RPBE on r2SCAN geometries run on bare W(110), one impact of a neutral 25 eV H atom, incident along the normal, aimed at a point 0.1 Å from the highest W atom, on a line that passes 0.10 Å from W at the top and 1.48 Å from W 2.1 Å below the top, slab at 0 K, at the moment of the greatest force on the projectile (remark: not checked against measurements; one trajectory, not a mean; leaves out the loss to the electrons, which may be larger) finished: potential energy relative to the slab at rest and the projectile at infinity = 25.10 eV